Computed values

Compound & Space group & Theory & Frequency of the lowest Γ-point optical mode (negative values denote imaginary frequencies) [cm⁻¹] \\
\hline
ZrCu$_2$Sn & P6$_3$/mmc, hexagonal & MACE-MPA-0 (machine-learned potential) & 85.28 \\
Mg$_2$Sc$_2$Ir$_4$B & I4/mmm, tetragonal & SevenNet-0 (machine-learned potential) & 61.93 \\
CsZnInCl$_6$ & P312, trigonal & PET-OMat-S (machine-learned potential) & 40.95 \\
CaLa$_2$Ir & R$\bar{3}$m, rhombohedral & r2SCAN & 45.05 \\
MnPdNiGa & I$\bar{4}$m2, tetragonal & PBEsol & 135.6 \\
ZrGeSSe3 & Cmc21 & PET-OMat-S+D3(BJ) (machine-learned potential) & 41.03 \\
Al$_3$AsSb$_2$ & P6$_3$mc, hexagonal & PET-MAD-S 1.6 (machine-learned potential) & 34.65 \\
Ag8In & I4/mmm & SevenNet-0 (machine-learned potential) & 67.34 \\
SrOsO3 & C2/m & PBEsol & 101.8 \\
SrNiSi$_2$ & R$\bar{3}$m, rhombohedral & MACE-MPA-0 (machine-learned potential) & 123.7 \\
Zr8Bi & I4/mmm & PBEsol & 37.37 \\
La2WMoC3 & Cm & PET-OMAD-S (machine-learned potential) & 79.14 \\
V$_8$Au & I4/mmm, tetragonal & PBEsol & 117.4 \\
Nb$_2$IrCo$_3$ & P6$_3$/mmc, hexagonal & PBEsol & 39.69 \\
VSb3Se8 & R-3m & rVV10 & 34.52 \\
Ti$_6$Bi$_2$N & P$\bar{3}$m1, trigonal & PBEsol & 78.10 \\
CoPt$_4$Zn & P4/mmm, tetragonal & PET-OMat-S (machine-learned potential) & 56.20 \\
LuScS$_2$Br$_2$ & Pmm2, orthorhombic & rVV10 & 56.40 \\
Mn$_5$Ni & P$\bar{6}$2m, hexagonal & r2SCAN & 178.6 \\
Zr$_4$SiC$_2$P & P$\bar{6}$m2, hexagonal & PBEsol & 99.54 \\
Sr$_2$Pd$_3$ & Cmce, orthorhombic & PBEsol & 51.32 \\
Y$_4$Al$_2$O & I4/mmm, tetragonal & PBEsol & 88.73 \\
RhPt$_8$Al$_2$ & C2/m, monoclinic & PBEsol & 70.31 \\
SrPtH4 & Immm & PET-OMat-S+D3(BJ) (machine-learned potential) & 93.70 \\
ScMo$_2$Al$_4$ & I4/mmm, tetragonal & PBEsol & 138.2 \\
ScZrPSe & R3m, rhombohedral & PBEsol & 158.8 \\
BaAuGa & P213 & PBEsol & 34.03 \\
BaZn$_2$Al$_5$ & Immm, orthorhombic & PET-MAD-S 1.6 (machine-learned potential) & 79.74 \\
HfCoSi$_3$ & Cmmm, orthorhombic & PBEsol & 76.58 \\
In$_3$GaAl$_2$N$_6$ & C2, monoclinic & PET-OMat-S+D3(BJ) (machine-learned potential) & 121.3 \\
Ba$_2$P & Fd$\bar{3}$m, cubic & PET-OMAD-S (machine-learned potential) & 34.41 \\
K$_2$SrCd$_2$O$_4$ & C2/m, monoclinic & PBEsol & 72.97 \\